{"formula": "isolated neutral Ru–Lu diatomic system", "case": "lowest electronic state found, relative to the separate atoms", "xc": "scalar-relativistic PBE0", "remark": "not checked against measurements", "interaction energy at a separation of 0.35 Å [eV]": 10412.9, "interaction energy at a separation of 0.4 Å [eV]": 7113.8, "interaction energy at a separation of 0.45 Å [eV]": 4969.7, "interaction energy at a separation of 0.5 Å [eV]": 3481.3, "interaction energy at a separation of 0.6 Å [eV]": 1823.3, "interaction energy at a separation of 0.7 Å [eV]": 1028.3}
{"formula": "P21/c ZrO₂ with N substituting on 3.12% of anion sites, charge-balanced by O vacancies at 1.56% site concentration", "case": "stress-free, Zr32O61N2 cell", "xc": "DFT (LDA)", "remark": "not checked against measurements", "ΔE relative to the polar Pca2_1 phase [meV per formula unit]": -44.6}
{"formula": "the reaction MoF6* → MoF5* + F* on Mo(111)", "xc": "RPBE//rev-vdW-DF2", "remark": "this method puts whole depositions too far uphill", "reaction energy with each species adsorbed separately [eV]": -1.73}
{"formula": "the reaction Ta((CH3)3CNH2)(NH2)* → Ta(NH2)* + (CH3)3CNH2* on N-terminated ε-TaN(10-11)", "xc": "optB88-vdW//rev-vdW-DF2", "remark": "this method puts whole depositions too far uphill", "reaction energy with each species adsorbed separately [eV]": -0.27}
{"formula": "SrPdTl2", "sg": "Cmcm", "case": "r2SCAN structure, axes a < c < b", "xc": "r²SCAN + SOC + Boltzmann transport with a constant relaxation time", "remark": "the same calculation in r2SCAN missed its lab check on Hall coefficients for a constant mean free path; a component's sign depends on the scattering that is assumed", "ordinary low-field Hall coefficient RH for B ∥ a at 295 K (negative for electrons) [×10⁻¹⁰ m³/C]": -2.63, "ordinary Hall coefficient for B ∥ b and ωcτ ≪ 1 at 295 K (RH < 0 for electrons) [×10⁻¹⁰ m³/C]": 4.36, "RH (ordinary, B → 0, B ∥ c, T = 295 K, negative if electron-like) [×10⁻¹⁰ m³/C]": 0.531, "295 K ordinary Hall coeff. (low field, avg. over directions, − for electrons, + for holes) [×10⁻¹⁰ m³/C]": 0.755}
{"formula": "isolated Cu adatom at an In-alloyed B-type step edge on Cu(111) (In in alternate edge sites)", "xc": "transition-state theory on r²SCAN+rVV10", "remark": "this method missed its lab check on barriers; the adatom is metastable, as it's lower once it enters or rearranges the surface; the added element's arrangement is assumed", "Γ_hop per path for step descent at 25 °C [s⁻¹]": 2500, "Γ_hop per path for step descent at 100 °C [s⁻¹]": 190000, "Γ_hop per path for step descent at 250 °C [s⁻¹]": 2.7e+07, "Γ_hop per path for step descent at 400 °C [s⁻¹]": 4.2e+08}
{"formula": "F_i in a-In-Ga-Zn-O (In:Ga:Zn = 2:1:3)", "case": "at a site where it rests at charge -1 as a fluoride ion, with F bonded to Zn at 2.06 Å, In at 2.19 Å, Zn at 2.44 Å, In at 2.54 Å, Fermi level at the conduction band minimum, against ½F2", "xc": "hybrid DFT (HSE06)", "remark": "a learned potential made the glass; not checked against measurements; one site in one model", "charged-state formation energy (q = -1) [eV]": -2.90}
{"formula": "Te(iPr)2 adsorbed on hydroxylated α-Al2O3(0001), with 15.3 bridging OH per nm²", "case": "coverage 0.73 per nm², intact", "xc": "r²SCAN+rVV10", "E_def,surf [eV]": 0.05, "energy cost of distorting the adsorbate from its free geometry to its adsorbed geometry [eV]": 0.02, "interaction energy of the deformed adsorbate and surface [eV]": -0.83, "nonlocal correlation contribution to the adsorption energy (dispersion) [eV]": -0.45}
{"formula": "thermal ALD cycle RuCp(CO)2Et/purge/O₃/purge for Ru growth on Ru(10-15)", "case": "doses: 10 Pa for 2 s then 100 Pa for 10 s, with 5 s purges", "xc": "a mean-field microkinetic model on RPBE//rev-vdW-DF2 (worse than guessing on published processes)", "remark": "this model missed its lab check; every site acts as a step edge in the model; the precursor already loosens a ligand as it lands; the model has no sink for the precursor's carbon, so any that stays limits growth; saturation is unsure, as dense layers rebuild the surface; self-limited growth", "net Ru GPC at 200 °C [atoms/nm²]": 1.6}
{"formula": "a-InGaZnO₄ cooled at a rate of 270 × 10¹² K/s", "case": "O atom (bonded to 2 In, 1 Ga and 1 Zn; 3.48 Å from the defect) at an O vacancy (charge 0; the missing O was bonded to 1 In and 2 Ga; nearest metals Ga at 1.4 Å, Ga at 1.5 Å, In at 2.3 Å, In at 3.3 Å and In at 3.7 Å)", "xc": "DFT (r2SCAN)", "remark": "not checked against measurements; a learned potential made the glass; includes a lasting rearrangement of the glass; with the core hole its sign may differ", "O 1s binding energy shift in the initial-state approximation, relative to the O mean in the pristine film [eV]": 0.53, "defect-induced initial-state shift in the O 1s binding energy of the same atom [eV]": 0.14}
{"formula": "gas-phase reaction Mo(NH2)6 → Mo(NH2)5 + NH2", "xc": "ωB97M(2)//PBE0-D3(BJ)", "remark": "not checked against measurements", "BDE at 298 K [kJ mol⁻¹]": 169.3}
{"formula": "t-HfO₂:Lu (P42/nmc) with 6.25% Lu on the cation sublattice and 1.56% charge-compensating V_O on the O sublattice", "case": "stress-free, one quasi-random Hf30Lu2O63 cell", "xc": "r²SCAN+rVV10", "mean Born dynamical charge of Lu [e]": 3.93, "mean Born dynamical charge of Hf [e]": 5.25, "mean Born dynamical charge of O [e]": -2.63}
{"formula": "bare W(110) surface relative to amorphous SiO₂ with 4.1 OH nm⁻²", "case": "initial uptake of MoOCl4 after the inhibitor butanal (100 Pa; a layer with a one-molecule gap in each cell wherever it stays), precursor at 10 Pa", "xc": "transition-state theory on r²SCAN+rVV10 (no better than guessing on published processes)", "remark": "this method missed its lab check on sticking probabilities; first steps on ideal surfaces, not a film's selectivity; one patch of a glass that a learned potential made; the slab has a lower form; this approach missed its lab check on selectivity; uptake on W(110) may be too high", "log10 of the W(110)/SiO₂ uptake rate ratio at 250 °C": 1.2, "log10 of the W(110)/SiO₂ uptake rate ratio at 400 °C": 1.8, "log10 of the W(110)/SiO₂ uptake rate ratio at 550 °C": 2.3}
{"formula": "dissociation of adsorbed CH₃C(CH)CH₂ into CH₃C(C)CH₂* and H* on Al-terminated Al₃Ta(110)", "xc": "rev-vdW-DF2", "stretched C-H bond length in the TS geometry (bond breaking) [Å]": 1.50, "TS imaginary mode frequency with a frozen slab (absolute value) [1/cm]": 789, "net Bader charge of the adsorbate at the transition state [e]": -2.32, "ZPVE correction to the forward barrier height [eV]": -0.17}
{"formula": "α-cristobalite SiO2(101) with 4.9 single silanols per nm²", "case": "band of the antisymmetric Mo-Cl stretch of Cl bonded to Mo (one mode per cell) at the reacting site after the step O-MoCl4* + H2O → O-MoCl3(OH)* + HCl (earlier: MoCl5 binds at O-H and loses Cl as HCl), 1.6 nm² cell", "xc": "r²SCAN+rVV10", "remark": "not checked against measurements; the product may have lower forms; less sure, as it couples to atoms that were held", "infrared intensity per cell for polarization perpendicular to the surface [km/mol]": 4.8}
{"formula": "bare Co(0001)", "case": "surface Co atom (bonded to 9 Co, and to Cl and Mo of the adsorbate; 0.3 Å above the adsorbate-free surface's top heavy atom) beside the adsorbed product of the step MoO2Cl* → MoO2* + Cl* (earlier: MoO2Cl2 dissociates at its bond to Cl), coverage 1.19 per nm²", "xc": "PBEsol ΔSCF on r²SCAN+rVV10 geometries", "remark": "its lab check passed, but had no case like this; its calibration, in a metal, may not carry over; the product may have lower forms; about the mean of a spin-split line", "Fermi-referenced Co 2p3/2 XPS binding energy calibrated to a single measured peak [eV]": 778.15}
{"formula": "the gas-phase dissociation BCpCl2⁺ → BCl2⁺ + Cp", "xc": "ωB97M-V//ωB97X-D3(BJ)", "remark": "not checked against measurements", "energy of dissociation at 0 K [eV]": 2.54}
{"formula": "single Sr atom on free-standing monolayer 1H-TaS₂ with a single Ta vacancy", "xc": "rev-vdW-DF2", "remark": "the same calculation in r2SCAN+rVV10 missed its lab check", "E_ads at the most favorable site, referenced to the isolated atom, positive for binding [eV]": 5.27, "adsorption energy at the most stable site relative to bulk Sr, negative if more stable than the bulk [eV]": -3.69, "energy at the most stable site relative to an adatom on the pristine sheet [eV]": -0.53}
{"formula": "MoO2Cl2 adsorbed on hydroxylated hexagonal La2O3(0001), with 10.0 OH per nm²", "case": "coverage 0.83 per nm², intact", "xc": "r²SCAN+rVV10", "remark": "partly dissociated, with a bond stretched by over 18%; one of several forms of this termination; the surface is metastable, as it has a lower form; a bond of the surface opens", "E_def,surf [eV]": 2.43, "energy cost of distorting the adsorbate from its free geometry to its adsorbed geometry [eV]": 2.74, "interaction energy of the deformed adsorbate and surface [eV]": -8.34, "nonlocal correlation contribution to the adsorption energy (dispersion) [eV]": -0.52, "ΔZPE_ads [eV]": 0.03, "highest harmonic wavenumber of the adsorbate [1/cm]": 956}
{"formula": "an isolated pair of neutral Zn and Ta atoms", "case": "lowest electronic state found", "xc": "scalar-relativistic r²SCAN", "HOMO energy at 1.4 Å [eV]": -4.55, "HOMO energy at 1.5 Å [eV]": -4.27, "HOMO energy at 1.6 Å [eV]": -3.99, "HOMO energy at 1.8 Å [eV]": -3.62, "HOMO energy at 2 Å [eV]": -3.45, "HOMO energy at 2.2 Å [eV]": -3.78}
{"formula": "gas-phase ion-pair formation e⁻ + AlCl2(OEt) → AlCl2⁻ + OEt⁺ (rearranged) + e⁻", "xc": "CCSD(T)//ωB97X-D3(BJ)", "remark": "not checked against measurements", "thermochemical threshold at 0 K [eV]": 8.90}
{"formula": "non-crystalline HfO₂ with 6.7 surface OH groups per square nanometer", "case": "reaction O-[C3H9Si]* + HfCp2Me2 → O-Hf(C5H5)2Me* + [C3H9Si]Me (HfCp2Me2 = bis(cyclopentadienyl)dimethylhafnium) at a full inhibitor layer of (dimethylamino)trimethylsilane (bound by SiMe3(NMe2) + H* → SiC3H9* + C2H7N; 2.5 per nm²), 1.19 nm² cell", "xc": "HSE06-D3(BJ)//r²SCAN+rVV10", "remark": "not checked against measurements; from a constrained structure, not a true saddle; one patch of a glass that a learned potential made", "apparent barrier (transition state vs. separated reactants) [eV]": 3.00, "transition-state energy relative to the adsorbed state [eV]": 3.87}
{"formula": "AlHCl₂···AlH₂Cl product complex formed by gas-phase ligand exchange between AlCl₃ and AlH₃", "case": "singlet", "xc": "PBE0-D3(BJ)//ωB97X-D3(BJ)", "remark": "not checked against measurements", "relative enthalpy ΔH at 298 K (isolated reactants taken as zero) [kJ mol⁻¹]": -149.4}
{"formula": "scandium trialuminide", "sg": "Pm-3m, #221", "case": "Sc vacancy at the antiphase boundary on (111), with a shift of 1/2[1-10]", "xc": "RPBE on rescaled r²SCAN geometries (VASP)", "remark": "not checked against measurements", "E_seg at the site nearest the fault plane, negative for binding [eV]": 0.072}